Simulation summary

BN (No. 194), layered hexagonal structure, in shear on (0001) along [1-100], other stresses relaxed
functional: r2SCAN+rVV10
gap between the layers (at 0% shear strain): 3.263 Å
gap between the layers (at 1.4% shear strain): 3.263 Å
gap between the layers (at 3.5% shear strain): 3.267 Å
gap between the layers (at 5.2% shear strain): 3.271 Å
gap between the layers (at 6.1% shear strain): 3.275 Å
gap between the layers (at 7% shear strain): 3.279 Å